Calculated properties

## thermal atomic layer deposition of ruthenium on Ru(10-11) from (2,4-dimethylpentadienyl)(ethylcyclopentadienyl)ruthenium and then O$_2$, doses: 10 Pa for 2 s then 100 Pa for 10 s, with 5 s purges, dmpd: 2,4-dimethylpentadienyl
a mean-field microkinetic model on r2SCAN+rVV10//rev-vdW-DF2 (worse than guessing on published processes) results
remark: this model missed its lab check; the model has no sink for the precursor's carbon, so any that stays limits growth; no sign that the precursor is stable; saturation is unsure, as dense layers rebuild the surface
high-temperature end of the ALD window for a scan from 50 to 400 °C: 400 °C

## thermal Ni(Me-amd)2/CH$_3$CH$_2$I/H$_2$ ALD process for Ni on Ni(111), doses: 10 Pa for 2 s then 100 Pa for 10 s then 100 Pa for 10 s, with 5 s purges, Me-amd: N,N'-dimethylacetamidinate
a mean-field microkinetic model on rev-vdW-DF2 (worse than guessing on published processes) results
remark: this model missed its lab check; the model has no sink for the precursor's carbon, so any that stays limits growth; no sign that the precursor is stable; the precursor may go on decomposing, so the real window may end far lower; the film may be impure; by-products leave only because the model's crowding weakens their binding
high-temperature end of the ALD window for a scan from 50 to 400 °C: 400 °C